Simulation summary

At the r2SCAN meta-GGA level, Pt5PdCo6 [Immm] shows a density of states within about 0.4 eV of the Fermi level of 0.831 states/eV per atom, a spin polarisation near the Fermi level of -63.23 % and a largest spin moment on one atom of 2.184 μB.